Simulation summary

| compound | space group | system | theory | result |
|---|---|---|---|---|
| Sc<sub>4</sub>N<sub>3</sub>F<sub>3</sub> | C2 | -2% uniaxial strain along [100] | DFT-PBEsol | longest distance from N to its first shell of neighbours 2.279 Å; mean transverse strain 0.935 % |
| Li3FeN2 | Ibam | +1% uniaxial strain along [010] | DFT-PBEsol | longest distance from N to its first shell of neighbours 2.149 Å; mean transverse strain -0.070 % |
| GaAl<sub>2</sub>N<sub>3</sub> | Immm | - | DFT-PBEsol | longest distance from N to its first shell of neighbours 2.090 Å |
| Ga<sub>2</sub>AlBN<sub>4</sub> | Cm | at 4.5 GPa | rVV10 | longest distance from N to its first shell of neighbours 1.826 Å; change in volume -12.87 % |
| HfVN2 | Pmmm | -2.25% biaxial strain in the (001) plane | DFT-PBE | longest distance from N to its first shell of neighbours 2.207 Å; strain normal to the (001) plane 0.801 % |
| Ga3AlN2As2 | Cmm2 | +1% biaxial strain in the (001) plane | DFT-PBEsol | longest distance from N to its first shell of neighbours 2.078 Å; strain normal to the (001) plane -1.221 % |
| HfZr2Ti3N6 | Cm | -1.5% biaxial strain in the (001) plane | DFT-r2SCAN | longest distance from N to its first shell of neighbours 2.296 Å; strain normal to the (001) plane 0.895 % |
| Hf<sub>3</sub>ZrN<sub>4</sub> | C2/m | -3% uniaxial strain along [010] | DFT-r2SCAN | longest distance from N to its first shell of neighbours 2.331 Å; mean transverse strain 0.872 % |